Calculated properties

Sr2NiCu (R3m), (11-20) surface, 8.3 Å thick film
functional: BEEF-vdW
remark: doubtful: it includes the strain energy of another functional's geometry
surface energy per unit area: 0.65 J/m²